Simulation summary

Q: What does r2SCAN meta-GGA give for the Ca$_2$NiPtO$_6$(001) surface (C2/m) (a half-occupied layer of Ni termination above O)?
A: The work function is 4.95 eV.

Task: estimate the r2SCAN meta-GGA result for the MgRu$_2$O$_6$(10$\bar{1}$1) surface (P321) (RuO$_2$ (out of RuO$_3$) termination above 3 O).
Answer: work function 6.13 eV

Q: What does r2SCAN meta-GGA give for the cubic Laves phase UMn$_2$(100) surface (2 Mn termination above U)?
A: The work function is 3.38 eV.

Task: estimate the r2SCAN meta-GGA result for the (111) surface of Heusler TmAu2In (Fm-3m) (ending in Au over Tm).
Answer: work function 4.32 eV

Q: What does r2SCAN meta-GGA give for the Ag$_2$AuSiS$_4$(101) surface (I$\bar{4}$2m) (Au termination above S)?
A: The work function is 5.60 eV.

Q: What does r2SCAN meta-GGA give for the BaRh$_2$P$_2$(101) surface (I4/mmm) (P termination above Rh)?
A: The work function is 4.13 eV.

Task: estimate the r2SCAN meta-GGA result for the Nb$_5$B$_6$(021) surface (Cmmm) (a half-occupied layer of Nb termination above Nb, Nb and B).
Answer: work function 3.45 eV

Q: What does r2SCAN meta-GGA give for the LaRh(001) surface (Cmcm) (LaRh termination above LaRh)?
A: The work function is 2.89 eV.

Q: What does r2SCAN meta-GGA give for the (100) surface of YRhGe (Pnma) (ending in Rh over Ge)?
A: The work function is 4.86 eV.

Q: What does r2SCAN meta-GGA give for the (101) surface of BaMg2Ag4 (I4/mmm) (ending in half a plane of Ba over Mg)?
A: The work function is 2.57 eV.

Task: estimate the r2SCAN meta-GGA result for the V$_2$CrGe(101) surface (P4$_2$/mmc) (VCr termination above 2 Ge).
Answer: work function 3.65 eV

Q: What does r²SCAN+rVV10 give for the (010) surface of Ba3GaO (Pnma) (ending in half a plane of Ba over O)?
A: The work function is 2.06 eV.

Q: What does r2SCAN meta-GGA give for the CrNiB$_3$(100) surface (Cmcm) (CrNiB$_3$ termination above CrNiB$_3$)?
A: The work function is 5.12 eV.

Q: What does r2SCAN meta-GGA give for the ordered Ta$_{0.375}$Nb$_{0.625}$(100) surface (P4/mmm) (a half-occupied layer of Ta$_2$Nb$_2$ termination above TaNb$_3$)?
A: The work function is 3.68 eV.

Task: estimate the r2SCAN meta-GGA result for the Ca$_2$NiAl$_3$(10$\bar{1}$1) surface (P6$_3$/mmc) (a half-occupied layer of Ca termination above Ca and 2 Al).
Answer: work function 2.66 eV

Task: estimate the r2SCAN meta-GGA result for the La$_3$Co$_2$Zn$_2$(20$\bar{1}$) surface (C2/m) (LaZn termination above Co).
Answer: work function 2.82 eV

Q: What does r2SCAN meta-GGA give for the Ba$_3$GaO$_5$(110) surface (I4/mcm) (Ba termination above Ba$_2$O$_2$)?
A: The work function is 1.95 eV.

Task: estimate the r2SCAN meta-GGA result for the manganese nickel nitride antiperovskite(111) surface (a half-occupied layer of N termination above Mn$_3$Ni).
Answer: work function 4.88 eV

Task: estimate the r2SCAN meta-GGA result for the Sc$_4$BS$_3$(201) surface (Cmmm) (Sc termination above Sc$_2$BS$_3$).
Answer: work function 3.30 eV

Task: estimate the r2SCAN meta-GGA result for the SrNiSi$_3$(101) surface (I4mm) (a half-occupied layer of Sr termination above Si and Ni).
Answer: work function 2.48 eV

Task: estimate the r2SCAN meta-GGA result for the (111) surface of Y6Al2O (Fm-3m) (ending in Y3Al over Y3Al).
Answer: work function 3.37 eV

Q: What does r2SCAN meta-GGA give for the (21-34) surface of Y3ZrO6 (R-3) (ending in Y over YO2, Y and Zr2O8)?
A: The work function is 2.78 eV.

Task: estimate the r2SCAN meta-GGA result for the YCo$_2$Al$_{10}$(110) surface (Cmcm) (2 Al termination above Al).
Answer: work function 4.28 eV

Task: estimate the r2SCAN meta-GGA result for the Sc$_4$AsS$_2$(100) surface (Cmcm) (Sc$_4$AsS$_2$ termination above Sc$_4$AsS$_2$).
Answer: work function 3.47 eV